Within PBE, Pd (-3% biaxial strain in the (110) plane) is found to have a theoretical bandgap of 0.00 eV. When unstrained Pd (Fm-3m) is measured, the band gap is 0 eV (a metal, no gap). GePt4Si3 (No. 160) was studied in TPSS, where its theoretical bandgap equals 0.00 eV. TaNbAsP (Imm2) (+1% biaxial strain in the (100) plane, other dimensions held) was studied in PBE, where its theoretical bandgap equals 0.00 eV. BrCrS (No. 59) (spins ferromagnetic) was studied in PBEsol, where its theoretical bandgap equals 0.21 eV. Measurements on BrCrS (FeOCl type, Pmmn) find a band gap of 1.5 eV (electronic gap, approximate). anhydrite (CaO4S) (No. 63) (-2.4% biaxial strain in the (001) plane) was studied in HSE06@PBE, where its theoretical bandgap equals 8.30 eV. FeO2SSb (No. 25) was studied in rev-vdW-DF2, where its theoretical bandgap equals 0.00 eV. Pt2AuSn (Fm-3m) was studied in r²SCAN, where its theoretical bandgap equals 0.00 eV. Within r2SCAN+rVV10, C5Ge3Si4Sn4 (No. 156) (at 6 GPa) is found to have a theoretical bandgap of 0.00 eV. Within LDA, GeNiPtSi (No. 31) (on the lattice of PtPdGeSi) is found to have a theoretical bandgap of 0.00 eV. Ag2O2Pb (No. 15) (-3% uniaxial strain along [100], other dimensions held) was studied in WC, where its theoretical bandgap equals 0.86 eV. NaSn3 (No. 221) (-2.4% uniaxial strain along [001]) was studied in PBE, where its theoretical bandgap equals 0.00 eV. N7Sc4Y3 (No. 12) was studied in r²SCAN, where its theoretical bandgap equals 0.45 eV. C5Si4Sn (No. 156) was studied in PBE, where its theoretical bandgap equals 1.01 eV. Within PBE, PdTiZn2 (No. 225) is found to have a theoretical bandgap of 0.00 eV. Within optB88-vdW, cuprite Cu2O is found to have a theoretical bandgap of 0.51 eV. In the lab, it shows a band gap of 2.17 eV (cubic, 298 K). Within GFN1-xTB (tight binding), GeSi7 (No. 160) is found to have a theoretical bandgap of 0.31 eV.